Calculated properties

DFT (PBE) run on Na2LiBi3S6 in C2/m (remark: doubtful: the cell and its end members may not have kept one structure) finished: energy of mixing from NaBiS2 and LiBiS2 in the R-3m structure = 6.829 meV/atom